First-principles data

| Compound | Symmetry | System | Theory | Remark | Result | measured |
|---|---|---|---|---|---|---|
| InAl7N8 | Cm | Pb on In's site, an ordered alloy | HSE06 | spin-orbit coupling matters here, and is left out; a charge may not be stable; the host's gap may be too narrow; this method missed its lab check | (+/0) defect level above the top of the valence band 3.51 eV; (+/0) defect level below the bottom of the conduction band 1.04 eV; (0/-) defect level above the top of the valence band 3.67 eV; (0/-) defect level below the bottom of the conduction band 0.88 eV | - |
| 4H-carborundum | - | Mo$_\text{i}$ center | G₀W₀@r2SCAN + r2SCAN relaxation energies | a lower state may be missing; less sure for a partly filled d or f shell; the host's gap may be too narrow; not converged with the cell's size; not checked against measurements | (2+/+) defect level above the top of the valence band 1.05 eV; (+/0) defect level above the top of the valence band 2.02 eV | - |
| wurtzite BeO | P63mc | interstitial Mo | DD-RSH-CAM | a lower state may be missing; less sure for a partly filled d or f shell; the host's gap may be too wide; this method missed its lab check | (3+/2+) defect level above the top of the valence band 5.26 eV; (3+/2+) defect level below the bottom of the conduction band 6.41 eV; (2+/+) defect level above the top of the valence band 6.19 eV; (2+/+) defect level below the bottom of the conduction band 5.48 eV; (+/0) defect level above the top of the valence band 7.65 eV; (+/0) defect level below the bottom of the conduction band 4.03 eV | - |
| Ti_Hf point defect in suspended monolayer 1T-HfS$_2$ | - | - | HSE06 | the defect holds the carrier little better than the perfect sheet does; such values missed their lab check | (2+/0) defect level above the top of the valence band -0.13 eV; (2+/0) defect level below the bottom of the conduction band 2.32 eV; defect level ε(+2/0) with respect to the vacuum level -7.19 eV | - |
| interstitial Ru atom in organosilicate glass (SiCOH) with CH3:Si = 1:1 | - | ensemble mean over amorphous models, lowest-energy site in each | PBEsol on r2SCAN geometries | not checked against measurements; the glass is a bond-switching model; this method may prefer other sites | (2+/+) defect level above the top of the valence band 0.77 eV; (+/0) defect level above the top of the valence band 1.38 eV | - |
| quartz (silicon dioxide) | P3$_2$21, trigonal | Ga$_\text{Si}$ center | HSE06 | a lower state may be missing; the host's gap may be too narrow; not checked against measurements | (+/0) defect level above the top of the valence band 0.18 eV; (+/0) defect level below the bottom of the conduction band 7.63 eV; (0/-) defect level above the top of the valence band 1.40 eV; (0/-) defect level below the bottom of the conduction band 6.41 eV | - |
| substitutional nitrogen impurity (N_O) in amorphous InGaZnO$_4$ | - | fourfold O site in the pristine host, with Ga at 1.91 Å and In at 2.14, 2.26 and 2.33 Å | HSE06 | a learned potential made the glass; not checked against measurements, and a related check on crystals missed; one site in one model | (+/-) defect level above the top of the valence band 1.32 eV | - |
| ZrO2 | Pca21 | interstitial N | r2SCAN with HSE06 band edges | a lower state may be missing; the host's gap may be too narrow | (-/3-) defect level above the top of the valence band 3.45 eV; (-/3-) defect level below the bottom of the conduction band 2.05 eV | - |
| monoclinic arsenic(III) selenide | P2$_1$/c, monoclinic | Ge$_\text{As}$ center, occupying 4e with 3 Se neighbours at an average 2.42 Å | DD-RSH-CAM | this method missed its lab check | (+/-) defect level above the top of the valence band 0.91 eV; (+/-) defect level below the bottom of the conduction band 1.27 eV | - |
| rutile SnO2 | P42/mnm | Ru on Sn's site, in its lowest form at each charge | DD-r2SCAN | not checked against measurements | (+/0) defect level above the top of the valence band 1.93 eV; ∂(ε(+1/0) − E$_{VBM}$)/∂P 6 meV/GPa; pressure derivative of the (+1/0) level depth below the conduction-band minimum 48 meV/GPa | - |
| O_S point defect in suspended monolayer 1T-PtS$_2$ | - | - | r2SCAN+rVV10 + SOC | such values missed their lab check | (0/-) defect level above the top of the valence band 2.28 eV; (0/-) defect level below the bottom of the conduction band -0.26 eV; defect level ε(0/-1) with respect to the vacuum level -4.32 eV | - |
| monoclinic hafnium dioxide | - | Te$_\text{O}$ center, 3-coordinate O site, mean O–Hf bond length 2.08 Å, spin-only moments 0 μB (charge 0) and 1 μB (charge -1) | HSE06 | - | (0/-) defect level above the top of the valence band 5.38 eV; (0/-) defect level below the bottom of the conduction band 0.34 eV | - |
| wurtzite zinc(II) oxide | - | Cl$_\text{O}$ center | HSE06 + a hydrogenic model with r2SCAN's band mass | the host's gap may be too narrow; this method missed its lab check | (+/0) defect level above the top of the valence band 2.51 eV; (+/0) defect level below the bottom of the conduction band 0.03 eV | - |
| zircon-type hafnium orthosilicate | - | (Vac$_\text{O}$ + Vac$_\text{O}$) complex, charge-state-specific ground-state geometry | r2SCAN | not checked against measurements | (2+/+) defect level above the top of the valence band 2.50 eV; ∂(ε(+2/+1) − E$_{VBM}$)/∂P -18 meV/GPa; pressure derivative of the (+2/+1) level depth below the conduction-band minimum 43 meV/GPa | - |
| Y_Se point defect in suspended monolayer 1T-PtSe$_2$ | - | - | HSE06 | the same atoms are lower as another defect; such values missed their lab check | (+/0) defect level above the top of the valence band 0.36 eV; (+/0) defect level below the bottom of the conduction band 1.62 eV; defect level ε(+1/0) with respect to the vacuum level -5.77 eV; (0/-) defect level above the top of the valence band 0.90 eV; (0/-) defect level below the bottom of the conduction band 1.08 eV; defect level ε(0/-1) with respect to the vacuum level -5.23 eV | - |
| alpha-gallium(III) nitride | - | Mn$_\text{Ga}$ center, total spin moment of 2 μB in the +2 charge state and 3 μB in the +1 charge state | HSE06 | - | (2+/+) defect level above the top of the valence band 0.46 eV; (2+/+) defect level below the bottom of the conduction band 2.76 eV | - |
| elemental silicon-I | - | (N$_\text{i}$ + Sb$_\text{Si}$) complex, total spin moment of 1 μB in the +1 charge state and 0 μB in the 0 charge state | r2SCAN | this method missed its lab check | (+/0) defect level above the top of the valence band 0.17 eV; (+/0) defect level below the bottom of the conduction band 0.60 eV | - |
| hydrogen adatom on free-standing single-layer 1T-HfSe$_2$ | - | - | HSE06 | a shallow level, mostly set by the cell's size; depends on the cell's size; one charge is never the lowest in HSE06 (negative U); such values missed their lab check | (+/0) defect level above the top of the valence band 1.11 eV; (+/0) defect level below the bottom of the conduction band 0.26 eV; defect level ε(+1/0) with respect to the vacuum level -5.03 eV | - |
| beta-Ga2O3 | C2/m | Te on O's site, on the O site with 3 Ga neighbours at a mean 1.91 Å, net spin 0 μB at charge +2 and 1 μB at charge +1 | HISS | one charge is never the lowest (negative U); this method missed its lab check | (2+/+) defect level above the top of the valence band 2.97 eV; (2+/+) defect level below the bottom of the conduction band 2.42 eV | - |
| an adatom of Y on free-standing monolayer 2H-WS2 | - | - | r2SCAN+rVV10 | such values missed their lab check | (2+/+) defect level above the top of the valence band 0.18 eV; (2+/+) defect level below the bottom of the conduction band 1.79 eV; defect level ε(+2/+1) with respect to the vacuum level -5.77 eV | - |
| divacancy on the selenium sublattice within a single atomic plane of free-standing puckered SnSe (monolayer) | - | - | HSE06 | one charge is never the lowest in HSE06 (negative U); an unsure charge correction; such values missed their lab check | (-/2-) defect level above the top of the valence band 1.10 eV; (-/2-) defect level below the bottom of the conduction band 0.50 eV; defect level ε(-1/-2) with respect to the vacuum level -3.67 eV | - |
| tetragonal barium titanium oxide | P4mm, tetragonal | H$_\text{O}$ center, lattice site of multiplicity 1 and Wyckoff letter b, bonded to 2 Ti, bond lengths averaging 2.05 Å | HSE06 | the perfect host is probably unstable at 0 K; the host's gap is unsure; this method missed its lab check | (+/0) defect level above the top of the valence band 3.10 eV; (+/0) defect level below the bottom of the conduction band 0.27 eV | - |
| substitutional O on the S sublattice next to an adjacent V_S in the same S sublayer of unsupported monolayer 2H-MoS$_2$ | - | - | HSE06 | such values missed their lab check | (+/0) defect level above the top of the valence band -0.06 eV; (+/0) defect level below the bottom of the conduction band 2.29 eV; defect level ε(+1/0) with respect to the vacuum level -6.44 eV; (0/-) defect level above the top of the valence band 1.73 eV; (0/-) defect level below the bottom of the conduction band 0.49 eV; defect level ε(0/-1) with respect to the vacuum level -4.64 eV | - |
| zinc-blende gallium(III) arsenide | F$\bar{4}$3m, cubic | Ti$_\text{Ga}$ center, total spin moment of 1 μB in the 0 charge state and 2 μB in the -1 charge state | HSE06 | - | (0/-) defect level above the top of the valence band 1.16 eV; (0/-) defect level below the bottom of the conduction band 0.19 eV | GaAs (F-43m): defect level above the valence band = 1.29 eV (for Ti, acceptor (-/0), substitutional on cation site) |